r2SCAN+rVV10 predicts that orthorhombic Cs₂HgGaI₃ [No. 71] has an opaque-surface solar absorptance α_sol of 75 %, a luminous transmittance T_lum for a 10 nm thin film of 87 %, a spectral width of the hyperbolic regime of 0.19 eV and an interband ε_2 averaged over 800–2500 nm of 4.1.
r2SCAN gives hexagonal Sc₂IrGa₃ [No. 194] an opaque-surface solar absorptance α_sol of 47 %, a luminous transmittance T_lum for a 10 nm thin film of 21 %, a spectral width of the hyperbolic regime of 0.00 eV and an interband ε_2 averaged over 800–2500 nm of 30.